MoOI adsorbed on Si-terminated hexagonal MoSi2(10-11) by optB88-vdW//rev-vdW-DF2 (remark: the same calculation in rev-vdW-DF2 missed its lab check) → adsorption energy E_ads (negative = bound) -5.66 eV, E_form using solid Mo and HI, H2O and H2 gases as references -2.51 eV
3C-silicon carbide (space group No. 216), N(C)–Va(Si) complex, 3C polytype, charge 0, spin 3/2, about C3v symmetry, nucleus: C with 4 Si at 1.88 to 1.90 Å, 2.91 Å from the atom with the most spin, mean of 6 alike by PBEsol on HSE06 geometries (remark: a state with opposed spins is lower; not HSE06's ground state) → A_iso(¹³C) 5.16 MHz, anisotropic ¹³C HFC A_aniso (A∥ = A_iso + 2A_aniso) 1.65 MHz, Voronoi spin population of the atom 0.046 electrons
the gas-phase reaction BiH2(OiPr) → BiH + iPrOH by ωB97M(2)//PBE0-D3(BJ) (remark: not checked against measurements; spin-orbit coupling is treated only roughly) → ΔH(298 K) of reaction 4.4 kJ/mol
a single Ir adatom on Ir(110) by GGA-PBEsol (remark: the same calculation in r2SCAN+rVV10 missed its lab check on metal adatoms) → ΔE_ads from the free atom (negative = exothermic) -7.646 eV
O in place of one Ni atom 3.8 Å below the Si-terminated NiSi2(111) surface, O relaxes off the site by BEEF-vdW on rescaled rev-vdW-DF2 geometries (remark: the same calculation in rev-vdW-DF2 missed its lab check on pure metals) → substitution energy E_sub with μ_O = E(H2O) − E(H2) in the gas phase and μ_Ni from FM bulk Ni 2.23 eV
N dangling bond (back-bonded to two Si atoms) with added H near the Si2N2O/Si(001) interface, at a depth of 3.2 Å in amorphous Si2N2O from interface 2 by r²SCAN (remark: one site in one model; a lower structure may be missing; not checked against measurements) → binding energy (positive if bound) relative to interstitial H 4.5 Å into the amorphous Si2N2O (Fermi level at the VBM of Si) 1.32 eV, binding energy (positive if bound) relative to interstitial H 4.5 Å into the amorphous Si2N2O (Fermi level at mid-gap of Si) 1.32 eV, binding energy (positive if bound) relative to interstitial H 4.5 Å into the amorphous Si2N2O (Fermi level at the CBM of Si) 1.32 eV
aluminum (100) surface, bare before adsorption, with 9.4 × 10¹⁴ Cl atoms/cm² adsorbed, removal of one surface atom as AlCl2(g), 1.27 nm² supercell by RPBE//r2SCAN+rVV10 (remark: not checked against measurements; a rebuilt layer, which a real surface needn't reach; an upper bound) → E_removal (easiest site found, any ligands from the surface) 1.44 eV
a-Al2O3-coated a-SiO2, O vacancy (charge +1; spin moment 1 μB; 5.9 Å into the amorphous SiO2 from the interface; nearest its centre are Si at 1.9 Å, O at 2.3 Å and Si at 2.5 Å) in a stack by PBEsol on HSE06 geometries (remark: atoms' shifts narrowly missed their lab check; one small model of the interface) → initial-state Si 2p BE with the defect minus that without it, for one atom 3.9 Å from the defect center 0.62 eV, initial-state Si 2p BE with the defect minus that without it, for one atom 4.1 Å from the defect center 1.19 eV, mean initial-state O 1s core-level shift (CLS) in binding energy due to the defect for 2 atoms at 4.1 Å from its centre 0.92 eV, initial-state O 1s BE with the defect minus that without it, for one atom 4.2 Å from the defect center 0.56 eV
perovskite LaAlO3, (110) film at 0% biaxial strain, space group C2/c, pseudocubic axes a ≤ b by LDA (remark: the same calculation in r2SCAN+rVV10 missed its lab check; its symmetry isn't settled; r2SCAN+rVV10 missed a lab check of how strain shifts anatase's soft mode) → soft-mode frequency ω_s in the a direction 171 cm⁻¹, soft-mode frequency ω_s in the b direction 171 cm⁻¹, ω_soft (E ∥ c) 171 cm⁻¹, soft-mode fraction of the ionic dielectric tensor component ε_ion,aa 0.31, relative weight of the soft mode in the phonon part of the permittivity (E ∥ b) 0.31, fractional soft-mode contribution to ε_ion along c 0.28
splitting of surface-bound Si2H6 into 2 surface-bound SiH3 fragments on molybdenum(110) with a pre-existing chlorine coverage of 5.3 atoms per nm², supercell area of 1.12 nm² by harmonic transition-state theory on r2SCAN+rVV10//rev-vdW-DF2 (remark: the same calculation in rev-vdW-DF2 missed its lab check on clean surfaces' barriers; the layer rearranges into a higher form than its reference, and a lower one may exist) → log10 of the reverse rate coefficient in s⁻¹ per surface site at 300 °C, for unit coverages of the reacting species -0.2, log10 of the reactive sticking coefficient at 300 °C, neglecting site blocking by the layer 0.0
the intermediate in the aqueous cleavage of the Si-N bond of SiH3-NHSiH3 (a cluster model of hydrogen-rich nitride or polysilazane) by acid hydrolysis with H3O⁺, 3 further explicit waters, etchant at 1 mol/L, associative path; at this point: adduct by ωB97M-V/SMD//B3LYP-D4 → WBI of the Si–N bond to the leaving group 0.41, IAO charge on the central Si atom 0.94 e, leaving N atom charge (IAO) -0.94 e, new-bond Si–O Wiberg index 0.42
diamond cubic silicon, Cl(Si) center, most favourable atomic arrangement for each defect charge by HSE06 (remark: the spin is unsure) → defect level E(+1/0) − E_v, hydrostatic strain with ΔV/V₀ = -1.5% 0.768 eV, defect level E(+1/0) − E_v, hydrostatic strain with ΔV/V₀ = +1.5% 0.744 eV, thermodynamic transition level +1/0 above the valence band edge for +2% biaxial strain on (001), in the most stable defect orientation 0.611 eV, CTL (+1/0) from the valence band edge at -1% strain, [110] uniaxial loading, most favourable orientation 0.719 eV, CTL (+1/0) from the valence band edge at +1% strain, [110] uniaxial loading, most favourable orientation 0.710 eV